Calculated properties

1. BaAg4Se3 in Cmcm: r²SCAN energy above hull 13 meV/atom, cohesive energy 3.34 eV/atom, density 6.90 g/cm³